DFT results

| Formula | Space group | System | Theory | Remark | Result |
|---|---|---|---|---|---|
| Dy2O3 | Ia-3 | Sb on Dy's site, on the 8a site with 6 O neighbours at a mean 2.28 Å, with the pure elements as reservoirs | r²SCAN with HSE06 band edges | the guest's 4f shell is frozen; not checked against measurements | defect formation enthalpy with the Fermi energy at midgap 5.89 eV; defect charge state q (EF at midgap) 2 e |
| ordinary Si–O bond in the vicinity of the interface of amorphous SiO₂ on amorphous InGaZnO₄ | - | 0.1 Å into the amorphous InGaZnO4 from interface 2, total charge 0, reaction: Si-O + H2 → Si-H + H-O | r²SCAN+rVV10 | one path at one site in one model; an end point may not be fully relaxed; more than one step, with one saddle converged; the path dips below its end; the products have a lower arrangement; not checked against measurements | energy of the transition state relative to the final state 0.53 eV |
| GaAs | - | tungsten on the gallium site (W_Ga), 1 × 10^20 defects per cm^3, each with charge +1 and 2 unpaired electrons, no phonon scattering by free carriers | HSE06 (partly with r²SCAN force constants) + T-matrix and Boltzmann transport | the same calculation in r2SCAN missed its lab check on dopants that give free carriers; the defect's scattering is probably a little low; leaves out scattering by the defect's spin or reorientation | lattice thermal conductivity at room temperature with defect scattering from force-constant changes only 35.6 W/(m K) |
| the Σ13 (320)[001] symmetric tilt grain boundary in β-Sn | - | - | DFT-r2SCAN | not checked against measurements; r2SCAN puts another bulk phase lower; may depend on the cell's size | W_sep 0.74 J/m2 |
| Pca2_1 ZrO₂:(La,Si) with 6.25% La and 3.12% Si on the cation sublattice and 1.56% charge-compensating V_O on the O sublattice | - | fully relaxed, one Zr₂₉La₂SiO₆₃ SQS, uniform switching through the tetragonal P4_2/nmc structure | r²SCAN+rVV10 | not checked against measurements; probably an upper bound | polarization switching barrier 33.2 meV per formula unit |
| Sn4 cluster adsorbed on the bare (100) surface of distorted cubic TaN | - | without surface reaction | RPBE | the same calculation in r2SCAN+rVV10 missed its lab check; a soft, vacancy-free slab, unlike the real crystal | energy of the heaped or upright form less the flat-lying form -0.19 eV |
| an O vacancy in amorphous InGaZnO4 | - | 168-atom sample no. 8, Fermi level at the conduction band minimum, against ½O2 | HSE06 (relaxed in HSE06) | a learned potential made the glass; not checked against measurements; corrected for the glass's own relaxation | lowest defect formation energy over all sites, charge state +2 2.21 eV |
| C_i at the Σ3 (112)[11̄0] STGB in CsCl-type RhAl | - | one impurity atom per 0.87 nm² | RPBE | not checked against measurements | E_seg at the most stable site, relative to a bulk RhAl interstitial site (negative = bound) -1.82 eV |
| Nb4N3 | I4/mmm | Al migration by the vacancy mechanism, on Nb's site, paired with a vacancy of Nb | RPBE on r²SCAN geometries | not checked against measurements; activation energies built on it missed their lab check | migration barrier within the (001) plane 3.29 eV; upper bound on the migration barrier for three-dimensional diffusion 3.91 eV; E_saddle,max (solute hops) − E_min (solute–vacancy pair) 1.63 eV |
| amorphous SiO₂ with 4.1 OH/nm² | - | HfCl4 adsorbed on a full inhibitor layer of 1,3-diisopropylimidazol-2-ylidene (bound by IiPr + H* → C9H17N2*; 0.7 per nm²), A = 1.45 nm² per cell | optB88-vdW//r²SCAN+rVV10 | not checked against measurements; includes a rearrangement of the surface; one patch of a glass that a learned potential made; the slab has a lower form | E_ads of the molecule (negative = bound) -2.37 eV |
| Si-N bond-breaking reaction in wet etching of silicon nitride (modeled as a Si(NH₂)₂(OH)-NHSiH₃ cluster) by aqueous OH⁻ with N(CH₃)₄⁺ | - | explicit solvation by 3 extra waters, 1 molar etchant in preassociated form, associative channel | ωB97M-V/SMD//B3LYP-D4 | this method missed its lab check; the change with temperature is unreliable; ωB97M-V's Si-N barriers are far below those from measured etch rates | maximum Gibbs energy rise from the reactants or any minimum to a later transition state at 80 °C 66.8 kJ mol⁻¹; base-10 logarithm of the per-bond Eyring rate in s⁻¹ at 80 °C and a pre-associated etchant concentration of 1 mol L⁻¹ 3.0 |
| an extra O atom in amorphous MoN | - | in one cell, at the most stable site, with nearby atoms Mo 1.96, Mo 2.01, Mo 2.31 Å away, without zero-point energy | DFT-r2SCAN | not checked against measurements; a most stable site has a host atom moved to another place, and a lower one may have been missed; a learned potential made the glass | solution energy per atom at the energetically most favourable site, relative to spin-triplet O₂(g) -3.30 eV |
| N-covered Cu(110) at a coverage of 1.4 N atoms/nm², starting from the clean surface | - | reaction 1/2 N2(g) → N(surface), surface area of 0.72 nm² per cell | r²SCAN+rVV10 | this method missed its lab check | average ΔE of reaction over the coverage range from zero to the present coverage 0.77 eV |
| amorphous oxide of In and Zn in the atomic ratio 1:5 | - | Zn atom (neighbours O at 1.95, 1.97 and 2.15 Å; H at 1.61 Å; nearest metal Zn at 2.68 Å; 1.61 Å from the defect) at interstitial H (charge -1; as H on metal; nearest metals Zn at 1.6 Å, Zn at 1.7 Å, Zn at 2.7 Å, Zn at 2.8 Å and In at 2.8 Å) | HSE06 ΔSCF on r²SCAN geometries | not checked against measurements; a learned potential made the glass; usually not the lowest form at this charge; without the cell's charged background, about 0.2 eV higher per unit of positive charge | EB(Zn 2p) − ⟨EB(Zn 2p, defect-free film)⟩ 0.13 eV |
| AlN | - | germanium on the aluminum site (Ge_Al), -1 charge state, 1 × 10²⁰ defects per cm³, excluding phonon scattering by free carriers | PBEsol (partly with r²SCAN force constants) + T-matrix and Boltzmann transport | the same calculation in r2SCAN missed its lab check on dopants that give free carriers; the defect's scattering is probably a little low | average inverse relaxation time for phonon-defect scattering at 2 THz (force-constant change ΔK only) 9.6 ns⁻¹; average inverse relaxation time for phonon-defect scattering at 3 THz (force-constant change ΔK only) 270 ns⁻¹; average inverse relaxation time for phonon-defect scattering at 4 THz (force-constant change ΔK only) 200 ns⁻¹; average inverse relaxation time for phonon-defect scattering at 6 THz (force-constant change ΔK only) 82 ns⁻¹; average inverse relaxation time for phonon-defect scattering at 8 THz (force-constant change ΔK only) 110 ns⁻¹; average inverse relaxation time for phonon-defect scattering at 12 THz (force-constant change ΔK only) 110 ns⁻¹ |
| monoclinic HfO2 | P21/c | interstitial W | DD-RSH-CAM | - | nearest-neighbour W–O distance, charge state +6 1.86 Å; nearest-neighbour W–O distance, charge state +5 1.89 Å; nearest-neighbour W–O distance, charge state +4 1.85 Å; nearest-neighbour W–O distance, charge state +3 2.04 Å; nearest-neighbour W–O distance, charge state +2 2.05 Å; nearest-neighbour W–O distance, charge state +1 2.08 Å |
| CaIr₂B₂ | Fddd | relaxed using the r2SCAN functional, a the shortest axis and c the longest | r²SCAN + Boltzmann transport with a constant relaxation time | this method missed its lab check on Hall coefficients for a constant mean free path; the mean Hall coefficient's sign depends on the scattering that is assumed; so anisotropic that a polycrystal's value can lie far from the mean | low-field ordinary Hall constant at 295 K for a field applied along the a direction (positive if hole-like) 9.87 ×10⁻¹⁰ m³/C; low-field ordinary Hall constant at 295 K for a field applied along the b direction (positive if hole-like) 0.849 ×10⁻¹⁰ m³/C; low-field ordinary Hall coefficient RH at 295 K for B ∥ c -14.0 ×10⁻¹⁰ m³/C; direction-averaged initial slope dρ_H/dB of the ordinary Hall resistivity at 295 K (negative if electron-like) -1.08 ×10⁻¹⁰ m³/C |
| antipolar orthorhombic (Pbca) Hf0.5Zr0.5O2 with Ge on 6.25% of the cation sites | - | clamped to the polar phase's (111) plane at 0% biaxial strain, in its own lowest orientation, one quasi-random Hf15Zr15Ge2O64 cell | r²SCAN+rVV10 | - | cell volume divided by the number of cation sites 33.18 Å³; half the trace of the in-plane stress tensor (tensile positive) 2.9 GPa |
| Mo(110) (clean surface) | - | reaction Ru(EtCp)2 → C14H17Ru* + H* (by C-H scission; Ru(EtCp)2 = bis(ethylcyclopentadienyl)ruthenium) at a full inhibitor layer of butanethiol (bound by BuSH → C4H9S* + ½ H2; 5.9 per nm²), less one molecule per cell,, 1.54 nm² supercell, gas pressure 10 Pa | transition-state theory on rev-vdW-DF2//r²SCAN+rVV10 | not checked against measurements; an unconfirmed saddle; the inhibitors move aside, over an unknown barrier; with estimated vibrations | Arrhenius activation energy of the surface reaction starting from the adsorbed state at 250 °C 1.53 eV; log10 of the first-order rate constant for reaction of the adsorbed species, in s⁻¹, at 250 °C -1.8; log10 of the reverse rate constant in s⁻¹ at 250 °C 6.4; log10 of the fraction of impinging molecules that react at 250 °C -15.2 |
| gas-phase reaction IrCp(CO)2 + NH3 → Ir(NH2)(CO)2 + CpH | - | - | ωB97M-V//PBE0-D3(BJ) | not checked against measurements; the saddle lies below the separated products; the barrier from the reactants' complex may be much higher | apparent enthalpy barrier of the single step at 298 K, relative to infinitely separated reactants 130.0 kJ mol⁻¹; single-step activation free energy from separated reactants at 298 K and 1 bar 176 kJ mol⁻¹; single-step activation free energy from separated reactants at 500 K and 1 bar 208 kJ mol⁻¹; single-step activation free energy from separated reactants at 700 K and 1 bar 240 kJ mol⁻¹ |
| gaseous WH4 | - | name: tungsten tetrahydride | PBE0-D3(BJ)//ωB97X-D3(BJ) | the singlet is spin-contaminated, so the true gap is probably about twice this | ΔE(triplet → singlet) excluding zero-point energy 0.44 eV |
| monoclinic (P21/c) HfO2 with In on 3.12% of the cation sites and Ta on 3.12% of the cation sites | - | stress-free, one quasi-random Hf30InTaO64 cell | DFT-PBEsol | - | εr^S (static, mean) 18.5; smallest principal value of εr^S (static) 15.1; middle eigenvalue of the static dielectric tensor at fixed strain 19.1; maximum principal static dielectric constant, strain-clamped 21.2 |
| LuRhGe | Pnma | r2SCAN-optimized geometry with lattice parameters b < a < c | LAK | - | ρλ along the a axis at constant λ 32.6 ×10⁻¹⁶ Ω m²; ρ₀λ product along b (constant mean free path approximation) 18.1 ×10⁻¹⁶ Ω m²; ρ₀λ product along c (constant mean free path approximation) 27.6 ×10⁻¹⁶ Ω m²; ρ×λ figure of merit (constant mean free path, from the isotropic average of the conductivity tensor) 24.6 ×10⁻¹⁶ Ω m² |
| gaseous ZnMe(OH)⁻ | - | doublet, anion of: hydroxo(methyl)zinc | ωB97X-D3(BJ) | more diffuse functions might bind the anion more; the ion is at best metastable | ZPVE 1.277 eV; highest vibrational frequency in the harmonic approximation 3889 cm-1 |